Calculated properties

Q: What does DFT-PBEsol give for GB diffusion of Ta in the Σ5 (210)[001] symmetric tilt GB of fcc Ir (remark: the same calculation in r2SCAN missed its lab check)?
A: The energy of the segregated solute minus that at its most stable site in bulk Ir is -0.18 eV.